Computed values

Compound	Symmetry	Case	Theory	Result
Ti3WAl2	P4/mmm	Cr substituting for W, 1 in 4	optB88-vdW	electronic density of states near the Fermi level (within about 0.4 eV) 0.755 states/eV per atom
Cr3Si-type NiV3	-	substitutional Pb impurity at the vanadium site (Pb_{V}), site fraction 1/24	r2SCAN meta-GGA	electronic density of states near the Fermi level (within about 0.4 eV) 1.169 states/eV per atom
LaCu2Al3 intermetallic	P6/mmm	substitutional Co impurity at the Cu site (CoCu), site fraction 1/18	r2SCAN-L	electronic density of states near the Fermi level (within about 0.4 eV) 0.346 states/eV per atom
CaPdRhGe2 (calcium palladium rhodium germanide)	I-4m2	-	mBEEF	electronic density of states near the Fermi level (within about 0.4 eV) 0.500 states/eV per atom
MgHfFe4 intermetallic	F-43m	neutral Fe-on-Hf antisite (FeHf), 24 atoms per supercell	TM	electronic density of states near the Fermi level (within about 0.4 eV) 0.855 states/eV per atom; spin polarization near the Fermi level -1.47 %; net μ_spin per cell 27.97 μB; maximum atom-resolved spin moment 2.675 μB
KBa3Nb4O12 (potassium barium niobium oxide)	P4/mmm	neutral vacancy on the Nb sublattice (VNb), 40 atoms per supercell	SG4	electronic density of states near the Fermi level (within about 0.4 eV) 0.105 states/eV per atom
MgAgSe2O6	C2/m	I substituting for Se, 1 in 6	r2SCAN meta-GGA	electronic density of states near the Fermi level (within about 0.4 eV) 0.215 states/eV per atom
ZrNiSi (zirconium nickel silicide)	Imm2	neutral C at an interstitial site (C_{i}), 24 atoms per supercell	DFT (PBEsol)	electronic density of states near the Fermi level (within about 0.4 eV) 0.530 states/eV per atom
NbRhPtZn	I-4m2	neutral Rh-on-Zn antisite, 32-atom cell	DFT (PBEsol)	electronic density of states near the Fermi level (within about 0.4 eV) 0.466 states/eV per atom
rutile-type RuO2	-	Er-on-Ru substitution, 1 in 8	DFT (PBEsol)	electronic density of states near the Fermi level (within about 0.4 eV) 0.741 states/eV per atom; spin polarization near the Fermi level -18.05 %; net μ_spin per cell 2.342 μB; maximum atom-resolved spin moment 2.755 μB
Pt9ZnSn2	P4/mmm	-	r2SCAN meta-GGA	electronic density of states near the Fermi level (within about 0.4 eV) 0.529 states/eV per atom
ZrTa3Al2C2 (zirconium tantalum aluminum carbide)	P3m1	-	mBEEF	electronic density of states near the Fermi level (within about 0.4 eV) 0.311 states/eV per atom